r2SCAN+rVV10 gives a shorted capacitor of wurtzite GaN (0001) between C-ended TiC(111) electrodes (8 cation planes thick, rock-salt TiC strained to fit the film, single domain) (remark: this method missed its lab check; an interface reacted; a band edge is near the Fermi level in r2SCAN+rVV10, so carriers may spill into the film; includes any change in the interface's bonding) an n-type SBH difference between polarization states (away from minus toward the electrode) of -1.66 eV, a ferroelectric modulation of the electron barrier height after scaling to a thick film (polarisation away from minus towards the electrode) of -1.56 eV and an effective screening length λ_eff of -0.051 Å.
TASK on r2SCAN+rVV10 geometries gives (001)-oriented polar orthorhombic Hf0.5Zr0.5O2 (space group Pca2_1) between short-circuited titanium-terminated TiC(111) electrodes (8-cation-layer ordered-alloy film, NaCl-type TiC coherently strained to it, single domain, atomically abrupt interfaces, cubic fluorite as the polarization reference) (remark: the same calculation in r2SCAN+rVV10 missed its lab check; includes any change in the interface's bonding) an n-type SBH difference between polarization states (away from minus toward the electrode) of 0.39 eV.
spin-polarized r2SCAN+rVV10 on geometries relaxed without spin gives a shorted Hf0.5Zr0.5O2-based FeCAP (Pca21 phase, (001) orientation) with W(001) electrodes (8 cation layers thick, ordered alloy, bcc W strained to match the film, abrupt interfaces, single domain, polarization referenced to cubic fluorite) (remark: the same calculation in r2SCAN+rVV10 missed its lab check; the electrode is strained by up to 5.2%; includes any change in the interface's bonding) an n-type SBH difference between polarization states (away from minus toward the electrode) of -0.21 eV.
LDA on r2SCAN+rVV10 geometries predicts that a slab of hexagonal wurtzite GaN(0001) in contact on both sides with the (0001) surface of short-circuited cobalt electrodes (8 cation planes thick, hcp Co strained to fit the film, abrupt single-domain model) (remark: the same calculation in r2SCAN+rVV10 missed its lab check; an electrode reconstructed; includes any change in the interface's bonding) has an n-type SBH difference between polarization states (away from minus toward the electrode) of -0.42 eV.
PBEsol with a finer k-mesh on r2SCAN+rVV10 geometries predicts that the short-circuited TiN(111)/wz-Al0.67Sc0.33N(0001)/TiN(111) heterostructure with each electrode terminated by its Ti plane (8 cation planes thick, ordered alloy with zigzag chains of the rarer cation, rock-salt TiN strained to fit the film, abrupt single-domain model, with 1 N added for each outermost cation at its top interface, at the bottom electrode) (remark: the same calculation in r2SCAN+rVV10 missed its lab check; the electrode is strained by up to 5.6%; an electrode reconstructed; includes any change in the interface's bonding) has an n-type SBH difference between polarization states (away from minus toward the electrode) of -0.87 eV.
PBEsol with a finer k-mesh on r2SCAN+rVV10 geometries gives a shorted capacitor of tetragonal (P4mm) PbTiO3 (001) between Pd(001) electrodes (17 cation planes thick, ending in TiO2, fcc Pd strained to fit the film, abrupt single-domain model) (remark: the same calculation in r2SCAN+rVV10 missed its lab check; carriers spilled into the film in r2SCAN+rVV10, so barriers and fields reflect a pinned band edge, not the interface; includes any change in the interface's bonding) an n-type SBH difference between polarization states (away from minus toward the electrode) of 0.96 eV.
LDA on r2SCAN+rVV10 geometries predicts that a tetragonal BaTiO3(001) thin film (space group P4mm) with platinum (001) top and bottom electrodes shorted together (17 cation planes thick, ending in TiO2, fcc Pt strained to fit the film, abrupt single-domain model) (remark: the same calculation in r2SCAN+rVV10 missed its lab check; carriers spilled into the film in r2SCAN+rVV10, so barriers and fields reflect a pinned band edge, not the interface; includes any change in the interface's bonding) has an n-type SBH difference between polarization states (away from minus toward the electrode) of 0.50 eV.
LDA on r2SCAN+rVV10 geometries predicts that a PbTiO3(001) thin-film capacitor (polar tetragonal P4mm phase) with Ni-terminated NiAl(001) electrodes at zero bias (short circuit) (17 cation layers, TiO2-terminated, CsCl-type NiAl strained to match the film, abrupt interfaces, single domain) (remark: the same calculation in r2SCAN+rVV10 missed its lab check; carriers spilled into the film in r2SCAN+rVV10, so barriers and fields reflect a pinned band edge, not the interface; includes any change in the interface's bonding) has an n-type SBH difference between polarization states (away from minus toward the electrode) of 0.94 eV.
spin-polarized r2SCAN+rVV10 on geometries relaxed without spin predicts that (001)-oriented polar orthorhombic ZrO2 (space group Pca2_1) between short-circuited hafnium-terminated HfN(111) electrodes (single-domain slab with 8 cation planes, rock-salt-structured HfN strained to match it, abrupt contacts, P = 0 for cubic fluorite) (remark: the same calculation in r2SCAN+rVV10 missed its lab check; a band edge is near the Fermi level in r2SCAN+rVV10, so carriers may spill into the film; includes any change in the interface's bonding) has an n-type SBH difference between polarization states (away from minus toward the electrode) of 0.71 eV.
PBEsol on r2SCAN+rVV10 geometries predicts that a shorted capacitor of wurtzite AlN (0001) between B-ended TiB2(0001) electrodes (8 cation planes thick, AlB2-type TiB2 strained to fit the film, abrupt single-domain model) (remark: the same calculation in r2SCAN+rVV10 missed its lab check; includes any change in the interface's bonding) has an n-type SBH difference between polarization states (away from minus toward the electrode) of -1.19 eV.
PBEsol on r2SCAN+rVV10 geometries gives a tetragonal PbTiO3(001) thin film (space group P4mm) with platinum (001) top and bottom electrodes shorted together (13 cation planes thick, ending in PbO, fcc Pt strained to fit the film, abrupt single-domain model) (remark: the same calculation in r2SCAN+rVV10 missed its lab check; includes any change in the interface's bonding) an n-type SBH difference between polarization states (away from minus toward the electrode) of 0.32 eV.
PBEsol with a finer k-mesh on r2SCAN+rVV10 geometries predicts that a wurtzite Zn0.67Mg0.33O(0001) thin-film capacitor with its top and bottom Al(111) electrodes shorted together (8 cation planes thick, ordered alloy with zigzag chains of the rarer cation, fcc Al strained to fit the film, single domain) (remark: the same calculation in r2SCAN+rVV10 missed its lab check; an electrode reconstructed; an interface reacted; carriers spilled into the film in r2SCAN+rVV10, so barriers and fields reflect a pinned band edge, not the interface; includes any change in the interface's bonding) has an n-type SBH difference between polarization states (away from minus toward the electrode) of 0.01 eV.
r2SCAN+rVV10 gives the short-circuited CoAl(001)/wz-Al0.67Sc0.33N(0001)/CoAl(001) heterostructure with each electrode terminated by its Co plane (abrupt-interface single-domain slab with 8 cation planes, minority cations forming ordered zigzag chains, film lattice imposed in plane on CsCl-type CoAl) (remark: this method missed its lab check; sensitive to spin; includes any change in the interface's bonding) an n-type SBH difference between polarization states (away from minus toward the electrode) of 1.24 eV, a ferroelectric modulation of the electron barrier height after scaling to a thick film (polarisation away from minus towards the electrode) of 1.39 eV and an effective screening length λ_eff of 0.058 Å.
LDA on r2SCAN+rVV10 geometries gives a shorted Hf0.5Zr0.5O2-based FeCAP (Pca21 phase, (001) orientation) with CoSi2(001) electrodes terminated by silicon (8 cation layers thick, ordered alloy, fluorite-type CoSi2 strained to match the film, abrupt interfaces, single domain, polarization referenced to cubic fluorite) (remark: the same calculation in r2SCAN+rVV10 missed its lab check; the electrode is strained by up to 5.1%; includes any change in the interface's bonding) an n-type SBH difference between polarization states (away from minus toward the electrode) of 0.07 eV.
RPBE on r2SCAN+rVV10 geometries predicts that (001)-oriented polar orthorhombic Hf0.5Zr0.5O2 (space group Pca2_1) between short-circuited titanium-terminated TiN(111) electrodes (8 cation planes thick, ordered alloy, rock-salt TiN strained to fit the film, abrupt single-domain model, polarization counted from cubic fluorite, with 1/6 O removed for each outermost cation at its top interface, at the top electrode) (remark: the same calculation in r2SCAN+rVV10 missed its lab check; a band edge is near the Fermi level in r2SCAN+rVV10, so carriers may spill into the film; includes any change in the interface's bonding) has an n-type SBH difference between polarization states (away from minus toward the electrode) of 0.45 eV.
PBEsol with a finer k-mesh on r2SCAN+rVV10 geometries gives a shorted capacitor of polar (Pca21) HfO2 (111) between W-ended WN(0001) electrodes (6 cation planes thick, NiAs-type WN strained to fit the film, abrupt single-domain model, polarization counted from cubic fluorite) (remark: the same calculation in r2SCAN+rVV10 missed its lab check; the electrode is strained by up to 5.0%; includes any change in the interface's bonding) an n-type SBH difference between polarization states (away from minus toward the electrode) of -0.65 eV.
LDA on r2SCAN+rVV10 geometries gives a BaTiO3(001) thin-film capacitor (polar tetragonal P4mm phase) with Ir-terminated IrAl(001) electrodes at zero bias (short circuit) (17 cation layers, TiO2-terminated, CsCl-type IrAl strained to match the film, abrupt interfaces, single domain) (remark: the same calculation in r2SCAN+rVV10 missed its lab check; the electrode is strained by up to 6.2%; carriers spilled into the film in r2SCAN+rVV10, so barriers and fields reflect a pinned band edge, not the interface; includes any change in the interface's bonding) an n-type SBH difference between polarization states (away from minus toward the electrode) of 0.42 eV.
PBEsol with a finer k-mesh on r2SCAN+rVV10 geometries gives the short-circuited TaC(111)/wz-Al0.75Sc0.25N(0001)/TaC(111) heterostructure with each electrode terminated by its Ta plane (8-cation-plane alloy slab with ordered zigzag chains of the minor cation, TaC in the NaCl structure epitaxially strained to the slab, atomically abrupt contacts, no domain walls) (remark: the same calculation in r2SCAN+rVV10 missed its lab check; includes any change in the interface's bonding) an n-type SBH difference between polarization states (away from minus toward the electrode) of 0.85 eV.
PBEsol with a finer k-mesh on r2SCAN+rVV10 geometries gives a wurtzite-structured AlN(0001) thin film with nitrogen-terminated WN(0001) top and bottom electrodes shorted together (8-cation-plane slab, WN in the NiAs structure epitaxially strained to the slab, atomically abrupt contacts, no domain walls) (remark: the same calculation in r2SCAN+rVV10 missed its lab check; an electrode reconstructed; sensitive to spin; includes any change in the interface's bonding) an n-type SBH difference between polarization states (away from minus toward the electrode) of -0.08 eV.
TASK on r2SCAN+rVV10 geometries predicts that the MoSi2(110)/w-AlN(0001)/MoSi2(110) heterostructure under short-circuit boundary conditions (8 cation planes thick, tetragonal MoSi2 strained to fit the film, abrupt single-domain model) (remark: the same calculation in r2SCAN+rVV10 missed its lab check; an electrode reconstructed; includes any change in the interface's bonding) has an n-type SBH difference between polarization states (away from minus toward the electrode) of 0.09 eV.
r2SCAN+rVV10 gives a zero-bias MIM junction of FE Hf0.5Zr0.5O2(001) (Pca2_1) with Mo(110) on both sides (8 cation planes thick, ordered alloy, bcc Mo strained to fit the film, abrupt single-domain model, polarization counted from cubic fluorite, with 1 O added for each outermost cation at its top interface, at the top electrode) (remark: this method missed its lab check; includes any change in the interface's bonding) an n-type SBH difference between polarization states (away from minus toward the electrode) of 0.40 eV, a ferroelectric modulation of the electron barrier height after scaling to a thick film (polarisation away from minus towards the electrode) of 0.43 eV and an effective screening length λ_eff of 0.034 Å.
TASK on r2SCAN+rVV10 geometries predicts that a shorted Hf0.5Zr0.5O2-based FeCAP (Pca21 phase, (001) orientation) with Ir(001) electrodes (8-cation-plane slab with ordered cations, fcc Ir epitaxially strained to the slab, atomically abrupt contacts, no domain walls, zero of polarization at cubic fluorite) (remark: the same calculation in r2SCAN+rVV10 missed its lab check; the electrode is strained by up to 7.4%; an electrode reconstructed; includes any change in the interface's bonding) has an n-type SBH difference between polarization states (away from minus toward the electrode) of -0.55 eV.
RPBE on r2SCAN+rVV10 geometries gives a shorted Hf0.5Zr0.5O2 FeCAP (Pca21 phase, (001) orientation) with RuAl(110) on both sides (8 cation layers thick, ordered alloy, CsCl-type RuAl strained to match the film, abrupt interfaces, single domain, polarization relative to cubic fluorite) (remark: the same calculation in r2SCAN+rVV10 missed its lab check; includes any change in the interface's bonding) an n-type SBH difference between polarization states (away from minus toward the electrode) of 0.11 eV.
spin-polarized r2SCAN+rVV10 on geometries relaxed without spin gives a w-AlN(0001) capacitor with VO2-terminated SrVO3(001) electrodes under short-circuit boundary conditions (8-cation-layer film, SrVO3 (cubic perovskite) strained to the film lattice, abrupt monodomain model) (remark: the same calculation in r2SCAN+rVV10 missed its lab check; an electrode reconstructed; sensitive to spin; includes any change in the interface's bonding) an n-type SBH difference between polarization states (away from minus toward the electrode) of 1.59 eV.
PBEsol with a finer k-mesh on r2SCAN+rVV10 geometries gives the short-circuited NbN(111)/wz-GaN(0001)/NbN(111) heterostructure with each electrode terminated by its N plane (monodomain ferroelectric 8 cation layers thick, rocksalt-structured NbN strained to be commensurate with it, sharp interfaces) (remark: the same calculation in r2SCAN+rVV10 missed its lab check; includes any change in the interface's bonding) an n-type SBH difference between polarization states (away from minus toward the electrode) of 0.34 eV.
TASK on r2SCAN+rVV10 geometries predicts that a zero-bias MIM junction of FE Hf0.5Zr0.5O2(111) (Pca2_1) with Ru(0001) on both sides (6 cation planes thick, ordered alloy, hcp Ru strained to fit the film, abrupt single-domain model, polarization counted from cubic fluorite, with 1/4 O removed for each outermost cation at its top interface, at the bottom electrode) (remark: the same calculation in r2SCAN+rVV10 missed its lab check; includes any change in the interface's bonding) has an n-type SBH difference between polarization states (away from minus toward the electrode) of -0.25 eV.
spin-polarized r2SCAN+rVV10 on geometries relaxed without spin predicts that (001)-oriented polar orthorhombic Hf0.5Zr0.5O2 (space group Pca2_1) between short-circuited tantalum-terminated TaC(111) electrodes (8-cation-layer ordered-alloy film, NaCl-type TaC coherently strained to it, single domain, atomically abrupt interfaces, cubic fluorite as the polarization reference) (remark: the same calculation in r2SCAN+rVV10 missed its lab check; includes any change in the interface's bonding) has an n-type SBH difference between polarization states (away from minus toward the electrode) of -0.60 eV.
PBEsol on r2SCAN+rVV10 geometries gives a shorted capacitor of tetragonal (P4mm) BaTiO3 (001) between Pd(001) electrodes (17 cation planes thick, ending in BaO, fcc Pd strained to fit the film, abrupt single-domain model) (remark: the same calculation in r2SCAN+rVV10 missed its lab check; includes any change in the interface's bonding) an n-type SBH difference between polarization states (away from minus toward the electrode) of 0.26 eV.
PBEsol with a finer k-mesh on r2SCAN+rVV10 geometries gives a shorted BaTiO3 FeCAP (P4mm phase, (001) orientation) with MoO2-terminated SrMoO3(001) on both sides (17 cation layers, BaO-terminated, cubic perovskite SrMoO3 strained to match the film, abrupt interfaces, single domain) (remark: the same calculation in r2SCAN+rVV10 missed its lab check; carriers spilled into the film in r2SCAN+rVV10, so barriers and fields reflect a pinned band edge, not the interface; includes any change in the interface's bonding) an n-type SBH difference between polarization states (away from minus toward the electrode) of 0.44 eV.
RPBE on r2SCAN+rVV10 geometries gives a shorted Hf0.5Zr0.5O2-based FeCAP (Pca21 phase, (111) orientation) with Al(111) electrodes (6-cation-plane slab with ordered cations, fcc Al epitaxially strained to the slab, atomically abrupt contacts, no domain walls, zero of polarization at cubic fluorite) (remark: the same calculation in r2SCAN+rVV10 missed its lab check; includes any change in the interface's bonding) an n-type SBH difference between polarization states (away from minus toward the electrode) of -0.08 eV.
RPBE on r2SCAN+rVV10 geometries gives a shorted Hf0.5Zr0.5O2-based FeCAP (Pca21 phase, (111) orientation) with Ag(111) electrodes (6-cation-plane slab with ordered cations, fcc Ag epitaxially strained to the slab, atomically abrupt contacts, no domain walls, zero of polarization at cubic fluorite) (remark: the same calculation in r2SCAN+rVV10 missed its lab check; the electrode is strained by up to 6.6%; an electrode reconstructed; includes any change in the interface's bonding) an n-type SBH difference between polarization states (away from minus toward the electrode) of 0.64 eV.
RPBE on r2SCAN+rVV10 geometries predicts that a shorted HfO2-based FeCAP (Pca21 phase, (001) orientation) with CoSi2(001) electrodes terminated by silicon (single-domain film of 8 cation layers, abrupt interfaces, fluorite CoSi2 coherently strained to the film, cubic fluorite as the polarization reference) (remark: the same calculation in r2SCAN+rVV10 missed its lab check; the electrode is strained by up to 5.6%; includes any change in the interface's bonding) has an n-type SBH difference between polarization states (away from minus toward the electrode) of 0.10 eV.